## lithium hafnium zirconium nitride (LiHfZrN<sub>3</sub>) in C2/m, No. 12
hybrid DFT (HSE06) results
remark: doubtful: it includes the strain energy of another functional's geometry
mixing energy relative to LiHf<sub>2</sub>N<sub>3</sub> and LiZr<sub>2</sub>N<sub>3</sub> in the P-3m1 structure: 1.196 meV/atom